Computed values

With MS0, we obtain for CaGa2Si2 in P63/mmc, #194 (on the lattice of CaAl2Si2) (remark: doubtful) a D(E) averaged from about 0.2 eV below to about 0.2 eV above EF of 0.202 states/eV per atom.
With MS-B86bl, we obtain for Ti2TaAl in Fm-3m, #225 a D(E) averaged from about 0.2 eV below to about 0.2 eV above EF of 1.007 states/eV per atom and a ⟨vF⟩ of 3.201 10⁵ m/s.
Calculations on V2CGe in P63/mmc with r2SCAN meta-GGA yield a D(E) averaged from about 0.2 eV below to about 0.2 eV above EF of 0.606 states/eV per atom.
With vdW-DF3-opt1, we obtain for AuCu6Zn in P4/mmm a D(E) averaged from about 0.2 eV below to about 0.2 eV above EF of 0.264 states/eV per atom.